aminated monoclinic HfO2(001), with 3.8 bridging NH2 and 3.8 bridging OH per nm², reaction MoO2Cl2 → MoO2Cl* + Cl*, 1.06 nm² cell by rev-vdW-DF2//r2SCAN+rVV10 (remark: r2SCAN+rVV10 missed its lab check on barriers; a lower path may exist; the slab has a lower form) -> E_TS − E_IS, with the adsorbed state as initial state (IS) 0.74 eV, ΔE‡ relative to the separated reactants -0.78 eV